DFT results

Bi$_4$SnS$_7$ (#164) by HSE06 with spin-orbit coupling -> inversion energy by HSE06 (negative if inverted) 0.52 eV, band gap by HSE06 with spin-orbit coupling 0.46 eV, topological band gap by HSE06 0.00 eV
BaIn$_2$H$_2$ (#164) by HSE06 with spin-orbit coupling -> inversion energy by HSE06 (negative if inverted) 0.29 eV, band gap by HSE06 with spin-orbit coupling 0.00 eV, topological band gap by HSE06 0.00 eV
AgF (argentous fluoride) (#194) by HSE06 with spin-orbit coupling -> inversion energy by HSE06 (negative if inverted) 1.94 eV, band gap by HSE06 with spin-orbit coupling 1.44 eV, topological band gap by HSE06 0.00 eV
Sr2AuN (Cmcm) by HSE06 with spin-orbit coupling -> inversion energy by HSE06 (negative if inverted) 1.24 eV, band gap by HSE06 with spin-orbit coupling 0.07 eV, topological band gap by HSE06 0.00 eV
ScTaSe2S2 (C2/m) by HSE06 with spin-orbit coupling -> inversion energy by HSE06 (negative if inverted) -0.36 eV
antiperovskite Sr$_3$SnO (#221) by HSE06 with spin-orbit coupling -> inversion energy by HSE06 (negative if inverted) 0.02 eV, band gap by HSE06 with spin-orbit coupling 0.00 eV
Pb$_2$OSe (#11) by HSE06 with spin-orbit coupling -> inversion energy by HSE06 (negative if inverted) 1.99 eV, band gap by HSE06 with spin-orbit coupling 1.69 eV, topological band gap by HSE06 0.00 eV
KNaAgBi (#14) by HSE06 with spin-orbit coupling -> inversion energy by HSE06 (negative if inverted) -0.66 eV, topological band gap by HSE06 0.00 eV
Sb$_4$Te$_3$ (#166) by HSE06 with spin-orbit coupling -> inversion energy by HSE06 (negative if inverted) -1.12 eV